First-principles data

[PBEsol] Al2BAs3 in Imm2, #44, neutral V_B, 30-site supercell, all Δμ = 0 relative to the elemental phases: formation energy E_f = 1.5 eV
[MACE-MPA-0 (machine-learned potential)] Mg3Pd2Ag3 in P-62m, #189, neutral V_Ag, 24-site supercell, all Δμ = 0 relative to the elemental phases: formation energy E_f = 0.8 eV
[r2SCAN] InGa7P8 in Amm2, neutral P vacancy (site 3 of 4), 32-atom cell, from the pure elements: formation energy E_f = 3.8 eV
[WC] antifluorite Mg2Si, neutral V_Mg, in the silicon-rich limit, using a cell of 48 atoms (remark: doubtful: it includes the strain energy of another functional's geometry): formation energy E_f = 1.6 eV
[PET-OMAD-S (machine-learned potential)] V7Ge in I4/mmm, neutral V vacancy (site 1 of 3), 32-atom cell, Ge-rich: formation energy E_f = 1.3 eV
[LDA] I in P2/c, #13, neutral I_i, 32-site supercell, all Δμ = 0 relative to the elemental phases (remark: doubtful: it includes the strain energy of another functional's geometry): formation energy E_f = 1.0 eV
[PBEsol] ZrSnS4, neutral S_Sn in a sheet, 36-site supercell, all Δμ = 0 relative to the elemental phases: formation energy E_f = 2.6 eV
[LAK] Ni3CuAl2 in P4/mmm, #123, neutral V_Ni (next to 8 Al and 6 Ni), 24-site supercell, all Δμ = 0 relative to the elemental phases (remark: doubtful: it includes the strain energy of another functional's geometry): formation energy E_f = 1.2 eV
[PBEsol] MgRuNiAl in F-43m, #216, neutral Al_Ni, 32-site supercell, all Δμ = 0 relative to the elemental phases: formation energy E_f = 0.2 eV
[PBEsol] CrNi9Cu2 in P4/mmm, neutral Cu-on-Ni antisite (site 1 of 4), 48-atom cell, from the pure elements: formation energy E_f = 0.4 eV
[PBEsol] YPt2Al in R-3m, #166, neutral Al_Pt, 32-site supercell, all Δμ = 0 relative to the elemental phases (remark: doubtful: the cell, or its vacuum, may be too small for this result): formation energy E_f = 0.8 eV
[PBEsol] TiVO3 in R32, neutral V vacancy, 40-atom cell, from the pure elements (remark: not the ground state; doubtful): formation energy E_f = 1.5 eV
[r2SCAN] BaSrAl4O8 in Imm2, #44, neutral V_O (site 1 of 3), 28-site supercell, all Δμ = 0 relative to the elemental phases: formation energy E_f = 6.7 eV
[PBEsol] HfTi2Si2 in P4/mbm, #127, neutral V_Ti, 30-site supercell, all Δμ = 0 relative to the elemental phases: formation energy E_f = 3.8 eV
[SCAN] Ir2PtCuAl8 in P422, #89, neutral Pt_Ir (next to 8 Al and 2 Cu), 24-site supercell, all Δμ = 0 relative to the elemental phases (remark: doubtful: it includes the strain energy of another functional's geometry): formation energy E_f = -0.3 eV
[HSE06] CdZn3SnO6 in R3m, #160, neutral V_O (next to 1 Zn), 33-site supercell, all Δμ = 0 relative to the elemental phases (remark: doubtful: it includes the strain energy of another functional's geometry): formation energy E_f = 2.9 eV
[PET-OMAD-S (machine-learned potential)] Sc8C3N in R-3m, #166, neutral H_i, 48-site supercell, all Δμ = 0 relative to the elemental phases: formation energy E_f = -1.1 eV
[HSE06] La2Pd6Zn in P-3m1, neutral Pd vacancy, 27-atom cell, from the pure elements (remark: doubtful: it includes the strain energy of another functional's geometry): formation energy E_f = 1.7 eV
[r2SCAN] ZrP2O6F2 in P-3, neutral F interstitial, 33-atom cell, from the pure elements (remark: doubtful: it includes the strain energy of another functional's geometry): formation energy E_f = 0.3 eV
[r²SCAN+rVV10+SOC] PbTe2 in Pa-3, neutral Pb vacancy, 24-atom cell, Pb-rich: formation energy E_f = 1.4 eV
[PET-MAD-S 1.6 (machine-learned potential)] Pt3Ag5 in R-3m, #166, neutral H_i, in the platinum-rich limit, using a cell of 32 atoms: formation energy E_f = -0.3 eV
[r2SCAN] Ti3Ta2NbRu6 in I4mm, #107, neutral V_Ru (site 1 of 3), 24-site supercell, all Δμ = 0 relative to the elemental phases: formation energy E_f = 1.8 eV
[r2SCAN] TiFeSi in Pnma, #62, neutral Fe_Si, 24-site supercell, all Δμ = 0 relative to the elemental phases: formation energy E_f = 3.5 eV
[PET-MAD-S 1.6 (machine-learned potential)] Pd15AuSn4 in P4/mmm, #123, neutral V_Pd (site 1 of 6), 40-site supercell, all Δμ = 0 relative to the elemental phases: formation energy E_f = 1.3 eV
[r2SCAN] MgRh3B in Pm-3m, #221, neutral B_i, 35-site supercell, all Δμ = 0 relative to the elemental phases: formation energy E_f = -0.7 eV
[PBEsol] In3GaSb4 in C2, #5, neutral V_Sb (site 2 of 2), 24-site supercell, all Δμ = 0 relative to the elemental phases: formation energy E_f = 0.8 eV
[MS0] Ta13Nb3 in Amm2, #38, neutral V_Nb (next to 2 Nb and 6 Ta), in the tantalum-rich limit, using a cell of 32 atoms (remark: doubtful: it includes the strain energy of another functional's geometry): formation energy E_f = 3.2 eV
[r²SCAN+rVV10] Ir3Ni5Si8 in Cm, #8, neutral V_Si (site 5 of 6), 32-site supercell, all Δμ = 0 relative to the elemental phases: formation energy E_f = 2.8 eV
[PBEsol] W7Mo in R-3m, #166, neutral Mo_W (site 1 of 3), in the tungsten-rich limit, using a cell of 32 atoms: formation energy E_f = 0.0 eV
[r²SCAN+D3(BJ)-ATM] HfZrVS6 in R3, #146, neutral vanadium-on-Hf antisite, 36-site supercell, all Δμ = 0 relative to the elemental phases: formation energy E_f = 2.4 eV
[LDA] Sn4Ge4SSe7 in Pm, #6, neutral V_Ge (site 3 of 3), 32-site supercell, all Δμ = 0 relative to the elemental phases: formation energy E_f = 1.3 eV
[r2SCAN] FrHO in Cmc2_1, #36, neutral V_O, 36-site supercell, all Δμ = 0 relative to the elemental phases (remark: doubtful: it includes the strain energy of another functional's geometry): formation energy E_f = 3.9 eV